DFT results

Compound, Space group, System, measured, Method, Remark, Result
yttrium(III) oxide (Y2O3), Pbcn, keeping the In2O3 lattice, "unstrained Y2O3 (cubic, Ia-3): band gap = 5.6 eV", HSE06+D3(BJ)-ATM, -, calculated smallest direct gap 6.174 eV
WSTe, P3m1, -, -, r2SCAN+rVV10, doubtful: it includes the strain energy of another functional's geometry, formation energy -0.23 eV/atom
ordered Mg0.5Zn0.5O, I4_1/amd, "+1% [100] uniaxial strain, lateral dimensions fixed", -, PET-OMAD-S (machine-learned potential), -, "energy relative to the unstrained cell 0.783 meV/atom; uniaxial stress, positive in tension 2.553 GPa"
NbTi3Si2Ge2, Pmm2, -, -, DFT (PBEsol), -, density of states within about 0.2 eV of the Fermi level 0.513 states/eV per atom
Ba2PtCdC6, Fm-3m, -, -, DFT-LDA, doubtful: it includes the strain energy of another functional's geometry, formation energy 2.00 eV/atom
β-NaFeO2-type magnesium silicon nitride, -, "(010) biaxial strain, ε∥ = +2%, ε⊥ = 0", unstrained MgSiN2 (Pna21): band gap = 5.6 eV (X-ray emission and absorption), RPBE, -, calculated band gap 3.85 eV
Hg2AsCl, R3m, -, -, MACE-MPA-0 (machine-learned potential), -, volume 31.6 Å³/atom
ordered Ta0.5Nb0.5C, P-6, -, -, DFT (PBE), doubtful: it includes the strain energy of another functional's geometry, formation energy -0.13 eV/atom
Pt6PbSi2, P-6, -, -, r2SCAN meta-GGA, -, density of states within about 0.2 eV of the Fermi level 0.187 states/eV per atom
CsAgO, Cmcm, -, -, MACE-MPA-0+D3(BJ) (machine-learned potential), -, shear modulus (Hill average) 7.00 GPa; Young's modulus (Hill average) 19.15 GPa; Poisson's ratio (Hill average) 0.367; longitudinal speed of sound in a polycrystal 2.631 km/s; transverse speed of sound in a polycrystal 1.205 km/s; elastic Debye temperature 130.9 K
YRe2SiC, Cmcm, -1% (001) biaxial strain, -, DFT (PBE), -, volume 15.5 Å³/atom
NiAs-type CrTe, P63/mmc, "-3% biaxial strain in the (0001) plane, other dimensions held", "unstrained CrTe (NiAs type, P63/mmc): ordered moment = 2.45 μB (for Cr)", DFT (PBEsol), -, "density of states within about 0.2 eV of the Fermi level 0.739 states/eV per atom; mean Fermi velocity 3.566 10⁵ m/s; spin polarisation near the Fermi level 15.56 %; largest spin moment on one atom 2.762 μB; energy relative to the unstrained cell 18.14 meV/atom; mean in-plane stress, positive in tension -4.302 GPa"
strontium nitride fluoride (Sr2NF), R-3m, -, -, PBE+D3(BJ), doubtful, hole mass (harmonic mean over directions) 2.737 m_e
SnGe2SiO8, C2/m, "+3% biaxial strain in the (001) plane, other dimensions held", -, MACE-MPA-0 (machine-learned potential), -, "energy relative to the unstrained cell 27.91 meV/atom; mean in-plane stress, positive in tension 14.06 GPa"
LiAsBr4, C2/m, -, -, PBE+D3(BJ), -, volume 26.2 Å³/atom
Ga4N3As, Cm, -, -, DFT (PBE), -, mean distance from the N site to its 4 nearest neighbours 2.048 Å